Task: estimate the rev-vdW-DF2 result for the reaction HF* → F* + H* on Mo(321) (remark: this method missed its lab check).
Answer: forward activation barrier from the adsorbed reactant 0.11 eV and transition-state energy relative to the gas-phase reactant -0.45 eV